DFT (PBEsol) predicts that the Σ3 (112)[1-10] symmetric tilt CSL boundary in CsCl-type IrAl with Al substituted by Zn (solute concentration at the boundary of 1 atom/0.88 nm²) (remark: not checked against measurements) has a lowest segregation energy, referenced to a substitutional site in bulk IrAl (negative values favour segregation) of -0.04 eV.

RPBE predicts that Al substitution for Ir at the coincidence-lattice interface between IrAl(110) and O-terminated α-quartz SiO2(0001) (antisite areal density 1/1.27 nm⁻², 10:6 coincidence-site supercell, twisted by 0°, with 1.4% and -0.6% strain on SiO2) (remark: not checked against measurements; an idealized interface, with no sites tried inside the SiO2; the partner has distorted) has a lowest segregation energy, referenced to a substitutional site in bulk IrAl (negative values favour segregation) of -4.69 eV.